Within r2SCAN meta-GGA, the Ru (10-11)[1-210] STGB (hcp) (pulled along its normal at 0 K with the lateral lattice held, 28-site bicrystal 2.7 Å across at its narrowest with boundaries 14 Å apart, 450 eV cutoff, strain counted from the clean bicrystal's length) is found to have a distance between the Ru-Ru neighbours that the load stretches most (at 0% strain) of 2.89 Å and a radius of the largest void, to the nearest nucleus (at 0% strain) of 1.9 Å.